According to LDA on r2SCAN+rVV10 geometries, a self-supporting (001)-cut sheet of tetragonal anatase (I41/amd) TiO2 made up of 8 layers of cations (without adsorbed species) (remark: not checked against measurements; these methods wrongly put other TiO2 phases below rutile) has a relative energy with respect to the bulk rutile phase (P42/mnm) of 259.3 meV per cation and a relative energy of the corresponding bulk phase (bulk rutile, P42/mnm, taken as zero) of -35.8 meV per cation.